Simulation summary

trigonal PtAuGa2 (No. 164)
functional: r2SCAN meta-GGA
enthalpy of formation: -0.45 eV/atom

HfSb (P213)
functional: r2SCAN meta-GGA
enthalpy of formation: -0.61 eV/atom